{"compound": "AgRhMg₅", "space_group": "P4/mmm, #123", "method": "LAK", "density of states within about 0.4 eV of the Fermi level [states/eV per atom]": 0.371}